crystal	system	theory	remark	result
a-Al₂O₃ slab with 7.2 surface OH per nm²	MoCl5 adsorbed on a full inhibitor layer of bis(dimethylamino)dimethylsilane (bound by SiMe2(NMe2)2 + H* → SiC4H12N* + C2H7N; 1.8 per nm²), less one molecule per cell,, 1.11 nm² periodic slab model	transition-state theory on HSE06-D3(BJ)//r²SCAN+rVV10	not checked against measurements; one patch of a glass that a learned potential made; the slab has a lower form; with estimated vibrations	k_B T² d ln k_des/dT for molecular desorption at 400 °C 1.81 eV; log10 of the rate constant for non-dissociative desorption in s⁻¹ at 250 °C 0.4; log10 of the rate constant for non-dissociative desorption in s⁻¹ at 400 °C 4.4; log10 of the rate constant for non-dissociative desorption in s⁻¹ at 550 °C 6.8
pristine W(110)	tetrakis(ethylmethylamido)hafnium adsorbed on a full inhibitor layer of 3-hexyne (bound by hexyne → C6H9* + ½ H2; 3.4 per nm²), less one molecule per cell,, 1.48 nm² periodic slab model	transition-state theory on optB88-vdW//r²SCAN+rVV10	not checked against measurements; with estimated vibrations	k_B T² d ln k_des/dT for molecular desorption at 250 °C 1.12 eV; log10 of the rate constant for non-dissociative desorption in s⁻¹ at 150 °C 7.1; log10 of the rate constant for non-dissociative desorption in s⁻¹ at 250 °C 9.7; log10 of the rate constant for non-dissociative desorption in s⁻¹ at 350 °C 11.4
a-SiO₂ slab with 4.1 surface OH per nm²	GeH4 adsorbed, 1.45 nm² periodic slab model	transition-state theory on rev-vdW-DF2//r²SCAN+rVV10	not checked against measurements; one patch of a glass that a learned potential made; the reference surface relaxed to a lower form; the slab has a lower form	k_B T² d ln k_des/dT for molecular desorption at 250 °C 0.18 eV; log10 of the rate constant for non-dissociative desorption in s⁻¹ at 150 °C 12.1; log10 of the rate constant for non-dissociative desorption in s⁻¹ at 250 °C 12.5; log10 of the rate constant for non-dissociative desorption in s⁻¹ at 350 °C 12.8; log10 of the rate constant for non-dissociative desorption in s⁻¹ at 450 °C 12.9
pristine Cu(111)	bis(tert-butylimido)bis(dimethylamido)molybdenum adsorbed, 1.48 nm² periodic slab model	transition-state theory on r²SCAN+rVV10	-	k_B T² d ln k_des/dT for molecular desorption at 250 °C 1.91 eV; lg(A/s⁻¹) for desorption of the undissociated molecule, T = 250 °C 22.7; log10 of the rate constant for non-dissociative desorption in s⁻¹ at 150 °C -0.1; log10 of the rate constant for non-dissociative desorption in s⁻¹ at 250 °C 4.3; log10 of the rate constant for non-dissociative desorption in s⁻¹ at 350 °C 7.2; log10 of the rate constant for non-dissociative desorption in s⁻¹ at 450 °C 9.3
β-Si₃N₄(0001) with 6.0 OH/nm² and 6.0 NH/nm²	tetrakis(dimethylamido)hafnium adsorbed on a full inhibitor layer of bis(dimethylamino)dimethylsilane (bound by SiMe2(NMe2)2 + H* → SiC4H12N* + C2H7N; 2.0 per nm²), less one molecule per cell,, 1.50 nm² periodic slab model	transition-state theory on ωB97M-V//r²SCAN+rVV10	not checked against measurements; the slab has a lower form; with estimated vibrations	k_B T² d ln k_des/dT for molecular desorption at 250 °C 1.08 eV; log10 of the rate constant for non-dissociative desorption in s⁻¹ at 150 °C 6.2; log10 of the rate constant for non-dissociative desorption in s⁻¹ at 250 °C 8.7; log10 of the rate constant for non-dissociative desorption in s⁻¹ at 350 °C 10.3
TiN(111) capped by 1 ML O in the next-layer N positions, with one in three O bearing H	MoCl5 adsorbed, 0.93 nm² periodic slab model	transition-state theory on r²SCAN+rVV10	not checked against measurements; includes a rearrangement of the surface	k_B T² d ln k_des/dT for molecular desorption at 250 °C 2.29 eV; lg(A/s⁻¹) for desorption of the undissociated molecule, T = 250 °C 17.8; log10 of the rate constant for non-dissociative desorption in s⁻¹ at 150 °C -9.5; log10 of the rate constant for non-dissociative desorption in s⁻¹ at 250 °C -4.2; log10 of the rate constant for non-dissociative desorption in s⁻¹ at 350 °C -0.7; log10 of the rate constant for non-dissociative desorption in s⁻¹ at 450 °C 1.8
a-HfO₂ slab with 6.7 surface OH per nm²	(cyclopentadienyl)trimethoxohafnium adsorbed on a full inhibitor layer of bis(dimethylamino)dimethylsilane (bound by SiMe2(NMe2)2 + H* → SiC4H12N* + C2H7N; 1.7 per nm²), 1.19 nm² periodic slab model	transition-state theory on HSE06-D3(BJ)//r²SCAN+rVV10	not checked against measurements; one patch of a glass that a learned potential made; with estimated vibrations	k_B T² d ln k_des/dT for molecular desorption at 250 °C 0.84 eV; log10 of the rate constant for non-dissociative desorption in s⁻¹ at 150 °C 8.4; log10 of the rate constant for non-dissociative desorption in s⁻¹ at 250 °C 10.3; log10 of the rate constant for non-dissociative desorption in s⁻¹ at 350 °C 11.6
bare Ru(0001)	(dimethylamino)dimethyl(3,3,3-trifluoropropyl)silane adsorbed, 1.01 nm² cell	transition-state theory on optB88-vdW//r²SCAN+rVV10	not checked against measurements	k_B T² d ln k_des/dT for molecular desorption at 250 °C 1.33 eV; log10 of the rate constant for non-dissociative desorption in s⁻¹ at 150 °C 4.1; log10 of the rate constant for non-dissociative desorption in s⁻¹ at 250 °C 7.1; log10 of the rate constant for non-dissociative desorption in s⁻¹ at 350 °C 9.2; log10 of the rate constant for non-dissociative desorption in s⁻¹ at 450 °C 10.6
bare C54-TiSi2(001)	HfCl4 adsorbed on a full inhibitor layer of butanethiol (bound by BuSH → C4H9S* + H*; 5.1 per nm²), less one molecule per cell,, 1.57 nm² cell	transition-state theory on optB88-vdW//r²SCAN+rVV10	not checked against measurements; it binds more strongly between the inhibitors; rates may be too high at low temperature; the slab has a lower form; with estimated vibrations	k_B T² d ln k_des/dT for molecular desorption at 250 °C 0.49 eV; log10 of the rate constant for non-dissociative desorption in s⁻¹ at 150 °C 10.6; log10 of the rate constant for non-dissociative desorption in s⁻¹ at 250 °C 11.7; log10 of the rate constant for non-dissociative desorption in s⁻¹ at 350 °C 12.5
m-ZrO₂(1̄11) hydroxylated with 4.5 bridging OH nm⁻²	methoxo(methyl)bis(methylcyclopentadienyl)hafnium adsorbed, 1.33 nm² periodic slab model	transition-state theory on rev-vdW-DF2//r²SCAN+rVV10	not checked against measurements; includes a rearrangement of the surface	k_B T² d ln k_des/dT for molecular desorption at 250 °C 1.09 eV; log10 of the rate constant for non-dissociative desorption in s⁻¹ at 150 °C 8.6; log10 of the rate constant for non-dissociative desorption in s⁻¹ at 250 °C 11.1; log10 of the rate constant for non-dissociative desorption in s⁻¹ at 350 °C 12.8
pristine Mo(110)	(tert-butylimido)tris(dimethylamido)tantalum adsorbed, 1.12 nm² periodic slab model	transition-state theory on rev-vdW-DF2//r²SCAN+rVV10	this method missed its lab check on desorption	k_B T² d ln k_des/dT for molecular desorption at 250 °C 3.65 eV; log10 of the rate constant for non-dissociative desorption in s⁻¹ at 150 °C -20.1; log10 of the rate constant for non-dissociative desorption in s⁻¹ at 250 °C -11.8; log10 of the rate constant for non-dissociative desorption in s⁻¹ at 350 °C -6.1; log10 of the rate constant for non-dissociative desorption in s⁻¹ at 450 °C -2.1
a-Ta₂O₅ slab with 4.7 surface OH per nm²	dimethylbis(methylcyclopentadienyl)hafnium adsorbed, 1.27 nm² periodic slab model	transition-state theory on ωB97M-V//r²SCAN+rVV10	not checked against measurements; one patch of a glass that a learned potential made; the slab has a lower form	k_B T² d ln k_des/dT for molecular desorption at 250 °C 1.41 eV; log10 of the rate constant for non-dissociative desorption in s⁻¹ at 150 °C 1.5; log10 of the rate constant for non-dissociative desorption in s⁻¹ at 250 °C 4.8; log10 of the rate constant for non-dissociative desorption in s⁻¹ at 350 °C 6.9; log10 of the rate constant for non-dissociative desorption in s⁻¹ at 450 °C 8.5
native oxide of tungsten, modeled as amorphous WO₃ with 4.1 OH per nm²	tricarbonyl(trimethylenemethane)ruthenium adsorbed on a full inhibitor layer of trimethoxy(propyl)silane (bound by Si(nPr)(OMe)3 + H* → SiC5H13O2* + CH4O; 2.0 per nm²), less one molecule per cell,, 1.46 nm² periodic slab model	transition-state theory on rev-vdW-DF2//r²SCAN+rVV10	not checked against measurements; one patch of a glass that a learned potential made; with estimated vibrations	k_B T² d ln k_des/dT for molecular desorption at 250 °C 0.64 eV; log10 of the rate constant for non-dissociative desorption in s⁻¹ at 150 °C 10.0; log10 of the rate constant for non-dissociative desorption in s⁻¹ at 250 °C 11.4; log10 of the rate constant for non-dissociative desorption in s⁻¹ at 350 °C 12.4
amorphous MoO₃ with an OH density of 4.1 nm⁻², as a model of native Mo oxide	HfCl4 adsorbed on a full inhibitor layer of butanethiol (bound by BuSH + OH* → C4H9S* + H2O; 4.1 per nm²), 1.46 nm² periodic slab model	transition-state theory on r²SCAN+rVV10	not checked against measurements; one patch of a glass that a learned potential made; with estimated vibrations	k_B T² d ln k_des/dT for molecular desorption at 250 °C 0.55 eV; lg(A/s⁻¹) for desorption of the undissociated molecule, T = 250 °C 17.8; log10 of the rate constant for non-dissociative desorption in s⁻¹ at 150 °C 11.2; log10 of the rate constant for non-dissociative desorption in s⁻¹ at 250 °C 12.5